First-principles data

V5C2(111) surface in P-1; r2SCAN; work function: 3.54 eV
LaIn3S6 in P2_1/m; r2SCAN+rVV10; calculated band gap: 1.56 eV
Li2SnSe3 in Cc; Boltzmann equation in the hybrid HSE06; share of the lattice thermal conductivity that is tunnelling between modes at 300 K by the Boltzmann equation in HSE06: 2.96 %; ratio of the best direction's lattice thermal conductivity to the worst's at 300 K by the Boltzmann equation in HSE06: 1.60; lattice thermal conductivity in its worst direction at 300 K by the Boltzmann equation in HSE06: 2.54 W/(m K); mean width of the phonons, as a share of their frequency, at 300 K by the Boltzmann equation in HSE06: 1.87 %; mean lattice thermal conductivity in HSE06 at 300 K: 3.1 W/(m K)
La2RhCu in P2_1/m; r2SCAN; net moment: 0.00 μB per atom
Th3Cd2C in P4_132; r2SCAN; shear modulus: 36 GPa; Young's modulus: 95 GPa
Fe13Ir3 in Pm-3m; r2SCAN; energy of formation: -0.13 eV per atom
Mg4CdS5 in I-4m2; r2SCAN, for one domain at 0 K; size of the longitudinal piezoelectric coefficient d along c: 0.0 pC/N
Ba3CaGa3 in P6_3/mmc; r2SCAN; spin polarisation of the current, negative for the minority spin: 0.00 %; lowest plasma frequency of any direction: 1.61 eV; highest plasma frequency of any direction: 1.89 eV; resistivity times mean free path: 42.4 10⁻¹⁶ Ω m²; resistivity times mean free path, along the best axis: 38.4 10⁻¹⁶ Ω m²; resistivity times mean free path, along the worst axis: 53.6 10⁻¹⁶ Ω m²